DFT results

Within r2SCAN, Ta3Si [P42/n] is found to have a density of 14.13 g/cc, a formation energy ΔEcp relative to the most competing phases of -22 meV/atom, an energy of cohesion of 7.62 eV/atom and an electronic density of states at the Fermi level N(EF) of 0.49 per eV per atom. Experimentally, it has a density of 14.11 g/cm³ (PTi3 type). Ca2BiI [C2/m] was studied in r2SCAN+rVV10, where its density equals 5.01 g/cc, its formation energy ΔEcp relative to the most competing phases equals 11 meV/atom and its energy of cohesion equals 3.48 eV/atom. W2N3 [P63/mmc] was studied in r2SCAN, where its density equals 11.80 g/cc, its formation energy ΔEcp relative to the most competing phases equals 376 meV/atom, its energy of cohesion equals 6.25 eV/atom and its electronic density of states at the Fermi level N(EF) equals 0.37 per eV per atom. CaYPd6 [P4/mmm] was studied in r2SCAN, where its density equals 9.29 g/cc, its formation energy ΔEcp relative to the most competing phases equals 26 meV/atom, its energy of cohesion equals 4.55 eV/atom and its electronic density of states at the Fermi level N(EF) equals 0.55 per eV per atom. Within r2SCAN, LiAl3O(BO4)(BO3) [P21/m] is found to have a density of 3.43 g/cc and an energy of cohesion of 6.35 eV/atom. NaLiMoO4 [R-3] was studied in r2SCAN, where its density equals 2.90 g/cc, its formation energy ΔEcp relative to the most competing phases equals 26 meV/atom and its energy of cohesion equals 5.06 eV/atom. Within r2SCAN, ThRhGe [Cmcm] is found to have a density of 10.56 g/cc, an energy of cohesion of 6.07 eV/atom and an electronic density of states at the Fermi level N(EF) of 0.778 per eV per atom. Within r2SCAN, CaGaSi [I41md] is found to have a density of 3.62 g/cc, a formation energy ΔEcp relative to the most competing phases of 24 meV/atom, an energy of cohesion of 3.71 eV/atom and an electronic density of states at the Fermi level N(EF) of 0.35 per eV per atom. Ti3B2C2 [R-3m] was studied in PBEsol, where its density equals 4.85 g/cc and its electronic density of states at the Fermi level N(EF) equals 0.11 per eV per atom. Within r2SCAN, CuSc2PS2 [R3m] is found to have a density of 3.74 g/cc, a formation energy ΔEcp relative to the most competing phases of 72 meV/atom and an energy of cohesion of 5.09 eV/atom. β-Sn was studied in r2SCAN, where its density equals 7.15 g/cc, its formation energy ΔEcp relative to the most competing phases equals 126 meV/atom, its energy of cohesion equals 3.13 eV/atom and its electronic density of states at the Fermi level N(EF) equals 0.44 per eV per atom. Experimentally, Sn (I41/amd) has a density of 7.3 g/cm³ (A5, 298 K) and a cohesive energy of 3.12 eV per atom (0 K). Within r2SCAN+rVV10, Th7Co3 [P63mc] is found to have a density of 12.06 g/cc, a formation energy ΔEcp relative to the most competing phases of -9 meV/atom, an energy of cohesion of 6.14 eV/atom and an electronic density of states at the Fermi level N(EF) of 1.10 per eV per atom. Within r2SCAN, SrGa2O4 [P6322] is found to have a density of 4.61 g/cc, a formation energy ΔEcp relative to the most competing phases of 90 meV/atom and an energy of cohesion of 5.06 eV/atom. SrTiTeO6 [P312] was studied in r2SCAN+rVV10, where its density equals 4.82 g/cc, its formation energy ΔEcp relative to the most competing phases equals -38 meV/atom and its energy of cohesion equals 5.45 eV/atom. Within r2SCAN, Zr2Os3Ir [Cmcm] is found to have a density of 15.64 g/cc, a formation energy ΔEcp relative to the most competing phases of 14 meV/atom, an energy of cohesion of 7.67 eV/atom and an electronic density of states at the Fermi level N(EF) of 0.79 per eV per atom. TbPd2P2 [I4/mmm] was studied in PBE, where its density equals 8.61 g/cc, its formation energy ΔEcp relative to the most competing phases equals 24 meV/atom and its electronic density of states at the Fermi level N(EF) equals 0.26 per eV per atom. Th [Im-3m] was studied in r2SCAN, where its density equals 11.87 g/cc, its formation energy ΔEcp relative to the most competing phases equals 163 meV/atom, its energy of cohesion equals 5.78 eV/atom and its electronic density of states at the Fermi level N(EF) equals 1.40 per eV per atom. When it is measured, the density is 11.1 g/cm³ (bcc, high-temperature phase, stable 1360-1750 C). When Th (Fm-3m) is measured, the cohesive energy is 598.3 kJ/mol (enthalpy of atomization at 298 K). Within r2SCAN, Sr4P6ON12 [I-43m] is found to have a density of 3.64 g/cc and an energy of cohesion of 5.01 eV/atom. Within r2SCAN, post-perovskite NaZnF3 [Cmcm] is found to have a density of 4.28 g/cc, a formation energy ΔEcp relative to the most competing phases of 13 meV/atom and an energy of cohesion of 3.79 eV/atom. K2YInO4 [P2/m] was studied in r2SCAN, where its density equals 4.71 g/cc, its formation energy ΔEcp relative to the most competing phases equals 29 meV/atom and its energy of cohesion equals 4.83 eV/atom. In2Ti4N5 [P-3m1] was studied in r2SCAN, where its density equals 5.99 g/cc, its energy of cohesion equals 5.71 eV/atom and its electronic density of states at the Fermi level N(EF) equals 0.281 per eV per atom. niccolite (NiAs) was studied in r2SCAN, where its density equals 7.87 g/cc, its energy of cohesion equals 4.05 eV/atom and its electronic density of states at the Fermi level N(EF) equals 0.46 per eV per atom. In experiments on it, the density is 7.78 g/cm³. NbSe2Cl2 [P-1] was studied in r2SCAN+rVV10, where its density equals 4.49 g/cc, its formation energy ΔEcp relative to the most competing phases equals -9 meV/atom and its energy of cohesion equals 4.13 eV/atom. Within r2SCAN, Mg2HfTa6O11 [P-3m1] is found to have a density of 10.23 g/cc, a formation energy ΔEcp relative to the most competing phases of 96 meV/atom and an energy of cohesion of 7.07 eV/atom. SmRh6As4 [P-6m2] was studied in r2SCAN, where its density equals 10.29 g/cc, its formation energy ΔEcp relative to the most competing phases equals 4 meV/atom and its electronic density of states at the Fermi level N(EF) equals 0.50 per eV per atom. Hf2Bi [C2/m] (no spin) was studied in r2SCAN+rVV10, where its density equals 13.36 g/cc and its energy of cohesion equals 5.50 eV/atom. Within r2SCAN, KTaO3 [Pm-3m] is found to have a density of 7.01 g/cc, a formation energy ΔEcp relative to the most competing phases of -87 meV/atom and an energy of cohesion of 6.37 eV/atom. In experiments on it, the density is 7.015 g/cm³ (cubic, single crystal). hP16-WB3 [P63/mmc] was studied in r2SCAN, where its density equals 9.81 g/cc, its formation energy ΔEcp relative to the most competing phases equals 11 meV/atom, its energy of cohesion equals 6.94 eV/atom and its electronic density of states at the Fermi level N(EF) equals 0.06 per eV per atom. Within r2SCAN+rVV10, YBiCl6 [R3] is found to have a density of 3.49 g/cc, a formation energy ΔEcp relative to the most competing phases of 18 meV/atom and an energy of cohesion of 3.79 eV/atom. Within r2SCAN+rVV10, Li2SnF6 [P-31m] is found to have a density of 4.36 g/cc, a formation energy ΔEcp relative to the most competing phases of -82 meV/atom and an energy of cohesion of 4.37 eV/atom. Within r2SCAN+rVV10, LiNbTe2 [P63/mmc] is found to have a density of 6.52 g/cc and an energy of cohesion of 4.13 eV/atom. KTbS2 [R-3m] was studied in r2SCAN, where its density equals 4.17 g/cc and its formation energy ΔEcp relative to the most competing phases equals -207 meV/atom.